Calculated properties

Calculations on the first transition state in the aqueous cleavage of the Si-Ge bond of Si(OH)2-Ge on an edge of a ten-atom cage cut from silicon and capped with H, as on a (100) face, with Si elsewhere (a cluster model of SiGe) by water (3 further explicit waters, in pure water, associative path; at this point: Si-O forms) with ωB97M-V/SMD//B3LYP-D4 yield a Si-Ge WBO (bond to leaving group) of 0.81, an IAO partial charge of the central Si of 1.20 e, an IAO-derived partial atomic charge on the Ge being displaced of -0.23 e and a Wiberg bond index of the forming Si–O bond of 0.20.